Computed values

When hcp Ru [P6₃/mmc, #194] (external pressure of 4.5 GPa) is calculated with DFT (PBEsol), the dilatation ΔV/V is -1.248 %.
We ran DFT (PBEsol) on AlB2-type HfB₂ (external pressure of 2.5 GPa) and found that its dilatation ΔV/V is -0.924 %.
We ran DFT (PBEsol) on rhombohedral TlBiS₂ [R-3m, #166] (external pressure of 6 GPa) and found that its dilatation ΔV/V is -9.594 %.
We ran DFT (PBEsol) on LiScS2 [R-3m] (at 4 GPa) and found that its dilatation ΔV/V is -5.699 %.
We ran DFT (PBEsol) on NaZnSb [P4/nmm] (at 1 GPa) and found that its dilatation ΔV/V is -2.794 %.
When rhombohedral AlF₃ (external pressure of 10 GPa) is calculated with DFT (PBEsol), the dilatation ΔV/V is -15.85 %.
We ran r2SCAN meta-GGA on alpha-GeTe [R3m] (at 1 GPa) and found that its dilatation ΔV/V is -2.957 %.
We ran DFT (PBEsol) on chalcopyrite LiGaTe2 [I-42d] (at 2 GPa) and found that its dilatation ΔV/V is -5.780 %.
When α-LiAlO₂ (external pressure of 4.5 GPa) is calculated with DFT (PBEsol), the dilatation ΔV/V is -2.935 %.
We ran DFT (PBEsol) on tetragonal PdO [P4₂/mmc, #131] (external pressure of 15 GPa) and found that its dilatation ΔV/V is -7.071 %.
When hcp La [P63/mmc] (at 4 GPa) is calculated with r2SCAN meta-GGA, the dilatation ΔV/V is -13.88 %.
When Ti2CGe MAX phase [P63/mmc] (at 12 GPa) is calculated with DFT (PBEsol), the dilatation ΔV/V is -6.050 %.
We ran r2SCAN meta-GGA on TiP-type ZrAs (external pressure of 8 GPa) and found that its dilatation ΔV/V is -5.512 %.
When hexagonal LiBC [P6₃/mmc, #194] (external pressure of 6 GPa) is calculated with DFT (PBEsol), the dilatation ΔV/V is -4.300 %.
We ran DFT (PBEsol) on NaInSe2 [R-3m] (at 2 GPa) and found that its dilatation ΔV/V is -4.288 %.
We ran r2SCAN meta-GGA on β-PbO₂ (external pressure of 6 GPa) and found that its dilatation ΔV/V is -3.910 %.